First-principles data

Formula; Symmetry; System; Theory; Remark; Result
FrK2NbO4; I-42m; -; HSE; -; computed band gap 5.08 eV
ScMo2Al4; I4/mmm; (101) surface, 16.5 Å film; GGA-PBEsol; -; average DOS within approximately ±0.2 eV of the Fermi level 0.523 states/eV per atom
Pb3SnTe4; Cmmm; neutral Va_Pb center (site 2 of 2), 32-atom cell, chemical potentials of the pure elements; GGA-PBEsol; -; defect formation energy 1.58 eV
(100) Sr4PbS5 surface; I4/mmm; 8.4 Å thick; optB86b-vdW; doubtful: it includes the strain energy of another functional's geometry; surface energy per unit area 0.90 J m-2